Computed values

formula, system, theory, remark, result
an isolated pair of neutral B and Tc atoms, "lowest electronic state found, relative to the separate atoms", scalar-relativistic r2SCAN, not checked against measurements, interatomic potential at 0.4 Å 869.0 eV; interatomic potential at 0.45 Å 626.3 eV; interatomic potential at 0.5 Å 462.7 eV; interatomic potential at 0.6 Å 266.2 eV
pair of neutral Te and La atoms in vacuum, "lowest-energy electronic solution found, vs. two non-interacting atoms", scalar-relativistic LDA, not checked against measurements, interatomic potential at 1.4 Å 71.97 eV; interatomic potential at 1.5 Å 49.49 eV; interatomic potential at 1.6 Å 33.80 eV; interatomic potential at 1.8 Å 13.95 eV; interatomic potential at 2 Å 3.110 eV; interatomic potential at 2.2 Å -2.255 eV
pair of neutral Ca and Ge atoms in vacuum, "lowest-energy electronic solution found, vs. two non-interacting atoms", scalar-relativistic LDA, not checked against measurements, interatomic potential at 1.8 Å 2.899 eV; interatomic potential at 2 Å 0.695 eV; interatomic potential at 2.2 Å -0.702 eV; interatomic potential at 2.4 Å -1.654 eV
pair of neutral O and As atoms in vacuum, "lowest-energy electronic solution found, vs. two non-interacting atoms", scalar-relativistic r2SCAN, not checked against measurements, interatomic potential at 0.45 Å 732.6 eV; interatomic potential at 0.5 Å 535.2 eV; interatomic potential at 0.6 Å 304.2 eV; interatomic potential at 0.7 Å 182.5 eV; interatomic potential at 0.8 Å 109.8 eV; interatomic potential at 0.9 Å 62.55 eV
pair of neutral Cl and Ru atoms in vacuum, "lowest-energy electronic solution found, vs. two non-interacting atoms", scalar-relativistic r2SCAN, not checked against measurements, interatomic potential at 2 Å -3.287 eV
pair of neutral Fe and Nb atoms in vacuum, "lowest-energy electronic solution found, vs. two non-interacting atoms", scalar-relativistic r2SCAN, not checked against measurements, interatomic potential at 0.25 Å 10830.3 eV; interatomic potential at 0.3 Å 7076.0 eV; interatomic potential at 0.35 Å 4711.9 eV; interatomic potential at 0.4 Å 3280.7 eV; interatomic potential at 0.45 Å 2349.1 eV; interatomic potential at 0.5 Å 1714.1 eV
pair of neutral Tc and Ag atoms in vacuum, "lowest-energy electronic solution found, vs. two non-interacting atoms", scalar-relativistic Hartree-Fock, not checked against measurements, interatomic potential at 1.4 Å 41.06 eV; interatomic potential at 1.5 Å 28.35 eV; interatomic potential at 1.6 Å 19.98 eV; interatomic potential at 1.8 Å 9.102 eV; interatomic potential at 2 Å 4.021 eV; interatomic potential at 2.2 Å 1.560 eV
pair of neutral Zn and In atoms in vacuum, "lowest-energy electronic solution found, vs. two non-interacting atoms", scalar-relativistic CCSD(T), not checked against measurements, interatomic potential at 1.4 Å 28.11 eV; interatomic potential at 1.5 Å 18.64 eV; interatomic potential at 1.6 Å 12.33 eV; interatomic potential at 1.8 Å 5.381 eV; interatomic potential at 2 Å 2.232 eV; interatomic potential at 2.2 Å 0.784 eV